At the r2SCAN+rVV10 level, the reaction HfH3* + F* + H2(g) → HfH4* + HF(g) at a top Hf atom (originally bonded to 6 F) on HfF4 (-111) (A = 1.78 nm² per surface cell) (remark: not checked against measurements) shows a reaction energy ΔE for taking up the ligand of 2.18 eV.
According to HSE06 ΔSCF on r2SCAN+rVV10 geometries, a C atom (bonded to O and 2 C; one of 6 alike) of intact adsorbed In(acac)3 on hydroxylated α-Al2O3(0001) surface with 15.3 bridging OH groups per nm² (coverage 0.73 × 10¹⁴ cm⁻²) (remark: not checked against measurements; less sure, as electrons probably drifted into a level that the hole pulls down) has a core-level C 1s binding-energy shift (relative to C bonded to O and 2 C in gaseous In(acac)3) of -0.84 eV.
According to r2SCAN, Sb diffusing by the vacancy mechanism in RuTi (Pm-3m) (on the Ru sublattice, in a pair with one Ru vacancy) (remark: not checked against measurements; a structure wasn't relaxed in its final electronic state; an upper bound; activation energies built on it missed their lab check) has a migration barrier in all three dimensions of 4.39 eV and a highest transition-state energy among the impurity hops, referenced to the ground-state impurity–vacancy complex of 1.52 eV.
According to r2SCAN, an O atom (bonded to 1 Ga and 2 Zn at 1.78 to 2.02 Å) in amorphous In-Ga-Zn oxide (In:Ga:Zn = 1:4:1) (defect-free, quenched sample 5) (remark: such values missed their lab check; a learned potential made the glass) has a nuclear quadrupole coupling constant C_Q of ¹⁷O of 5.24 MHz and a ηQ of 0.81.
According to r2SCAN, an extra Co atom in amorphous Nb2O5 (charge +2, mean over cells) (remark: a learned potential made the glass) has a Bader atomic charge of Co at the migration starting point of 1.42 e, a net spin moment at the start of migration of 3 μ_B, a shortest interatomic distance to Co in the initial state of migration of 1.97 Å and a strain energy of the glass in the initial state of migration of 1.67 eV.
According to RPBE on r2SCAN geometries, an extra Ta atom in amorphous Ta40W35Si25 (relaxed from the largest voids, mean over sites) (remark: the same calculation in r2SCAN missed its lab check; a learned potential made the glass; other atoms move most in some hops; some hops don't start from their lowest state; the glass settled further at some sites; an estimate, as the glass settled further at some sites; single hops understate the barrier to diffusion) has an E_sol at the TS of the minimum-barrier hop (vs. bulk Ta) of 2.65 eV.
According to r2SCAN, interstitial As (As_{i}) diffusion in cubic O3Sc2 (path: the lowest for long-range travel, charge -1) (remark: not checked against measurements) has a migration energy ΔEm of 1.19 eV, an activation volume for migration (positive when the barrier increases with pressure) of 4.0 Å3, a lowest slope of migration energy vs. tensile biaxial strain in the (001) plane among hop orientations of -209 meV/%, a highest slope of migration energy vs. tensile biaxial strain in the (001) plane among hop orientations of 38 meV/%, a lower limit over orientations of the slope of hopping barrier versus tensile strain, uniaxial loading along [110] of -118 meV/% and a max. dE_m/dε over orientations (uniaxial stress ∥ [110], tensile ε > 0) of 52 meV/%.
According to r2SCAN molecular dynamics, one impact of a neutral 5 eV Cl atom on Cl-Si(100)(2×1) with one Si-Cl bond on each dimer atom (straight down the normal, aimed 1.91 Å off the Si atom sitting 1.2 Å below the top and 0.14 Å off the Si atom sitting 2.5 Å below the top, slab at 0 K) (remark: one trajectory, not a mean) has a residual kinetic energy of the retained atoms when the run ends at 312 fs of 2.69 eV, a potential energy change at the end of the simulation (312 fs) of 1.69 eV and an energy transferred to the surrounding solid, modelled by damping, over the full 312 fs trajectory of 0.63 eV.